Computed values

WMoO5 [C2/m], C2/m order with 71% unlike pairs by r2SCAN → DOS within ~0.4 eV of E_F 0.311 states/eV per atom